Within ωB97X-D3(BJ), the gas-phase addition Nb((CH3)3CN)(N(CH3)2)3 + H2 → NbH((CH3)3CNH)(N(CH3)2)3 is found to have an atomic charge of Nb in the first reactant from Hirshfeld population analysis of 0.78 e, a bond length r(H–H) for the reacting bond of reactant 2 of 0.76 Å and a Mayer bond order for the H-H bond of the second reactant that undergoes reaction of 1.00. the gas-phase addition Nb((CH3)3CN)(N(CH3)2)3 + SiH4 → NbH(SiH3NC(CH3)3)(N(CH3)2)3 was studied in ωB97X-D3(BJ), where its atomic charge of Nb in the first reactant from Hirshfeld population analysis equals 0.78 e, its length of the silicon–hydrogen bond that reacts in the second reactant equals 1.48 Å, its Si–H Mayer bond order in the second reactant (reacting bond) equals 0.96 and its q_Hirshfeld(Si) in reactant 2 equals 0.29 e. the gas-phase oxidative addition NbCp(CO)3 + H2 → NbH2Cp(CO)3 was studied in ωB97X-D3(BJ), where its atomic charge of Nb in the first reactant from Hirshfeld population analysis equals 0.40 e, its bond length r(H–H) for the reacting bond of reactant 2 equals 0.76 Å and its Mayer bond order for the H-H bond of the second reactant that undergoes reaction equals 1.00.